{"formula": "Ti4RhAg", "case": "(110)-cut slab, about 8 Å thick, with Ir for the outermost Rh", "xc": "HSE", "calculated bandgap energy [eV]": 0.00}
{"formula": "Cs2CaI4", "sg": "I4/mmm", "xc": "HISS", "effective mass of electrons [mₑ]": 0.35}